DFT results

Zn2Ti3O8 (C2/m) / DD-RSH-CAM / theoretical maximum bandgap in the neighbourhood of the Fermi energy: 5.319 eV / theoretical energy gap between occupied and unoccupied states: 5.319 eV